| formula | symmetry | theory | result |
|---|---|---|---|
| CdHgI4 | P-4m2 | PBE+D3 | stiffness matrix element C13 10.26 GPa; stiffness matrix element C33 15.92 GPa; stiffness matrix element C44 6.87 GPa |
| ScAlP2 | No. 156 | PBEsol | stiffness matrix element C13 61.03 GPa; stiffness matrix element C33 102.2 GPa; stiffness matrix element C44 8.42 GPa; VRH Poisson's ratio 0.405 |
| VTaC2 | No. 123 | r2SCAN | stiffness matrix element C13 123.2 GPa; stiffness matrix element C33 720.3 GPa; stiffness matrix element C44 196.5 GPa; VRH Poisson's ratio 0.212; longitudinal sound velocity vl (polycrystalline) 7.767 km s⁻¹; transverse elastic wave velocity in the polycrystal 4.697 km s⁻¹ |
| TiMoN2 | No. 164 | PBE | stiffness matrix element C13 170.0 GPa; stiffness matrix element C33 747.1 GPa; stiffness matrix element C44 247.1 GPa |
| Sc4InN5 | R-3m | PBEsol | stiffness matrix element C13 101.4 GPa; stiffness matrix element C33 406.4 GPa; stiffness matrix element C44 121.0 GPa |
| CdZn3S3Se | R3m | PBEsol | stiffness matrix element C13 44.25 GPa; stiffness matrix element C33 119.7 GPa; stiffness matrix element C44 23.48 GPa; VRH Poisson's ratio 0.330 |
| Hf3Zr | P-6m2 | PBE | stiffness matrix element C13 67.62 GPa; stiffness matrix element C33 191.7 GPa; stiffness matrix element C44 47.45 GPa; VRH Poisson's ratio 0.288; longitudinal sound velocity vl (polycrystalline) 3.913 km s⁻¹; transverse elastic wave velocity in the polycrystal 2.134 km s⁻¹ |
| InGaS3 | No. 161 | PBEsol | stiffness matrix element C13 53.86 GPa; stiffness matrix element C33 128.1 GPa; stiffness matrix element C44 19.55 GPa; VRH Poisson's ratio 0.358; longitudinal sound velocity vl (polycrystalline) 5.124 km s⁻¹; transverse elastic wave velocity in the polycrystal 2.407 km s⁻¹ |